Calculated properties

With HSE06@PBE, we obtain for Ga2AlP3 (P3m1) (P3m1 order with 33% unlike pairs) a theoretical smallest direct gap of 2.357 eV.

With DFT-PBE, we obtain for NbO4Zr (P4/mmm) (+2.4% uniaxial strain along [001]) a volume of 10.9 Å³/atom.

With DFT-PBE, we obtain for AlGaN2 (Pm) (remark: doubtful: it includes the strain energy of another functional's geometry) a formation energy of -0.73 eV/atom.

With GFN1-xTB (tight binding), we obtain for AlGa3N4 (P3m1) (+3% biaxial strain in the (0001) plane) a lowest optical phonon at the zone centre (negative if imaginary) of 71.08 cm⁻¹.

Calculations on GeSSe (P3m1) with PET-OMat-S+D3(BJ) (machine-learned potential) yield a formation energy of -0.24 eV/atom.

Calculations on BInN4Sc2 (R-3m) with HSE03 yield a theoretical smallest direct gap of 2.978 eV.

Calculations on CdPb5S6 (C2/m) with LAK (remark: doubtful) yield a mean electron effective mass of 0.25 m_e.

Calculations on Br2Cs3I3Rb2 (I4/mmm) with DFT-PBE yield a hole mass (harmonic mean over directions) of 1.152 m_e, a shear modulus (Hill average) of 6.74 GPa, a Young's modulus (Hill average) of 17.50 GPa, an elastic constant C11 of 23.69 GPa and an elastic constant C12 of 15.09 GPa.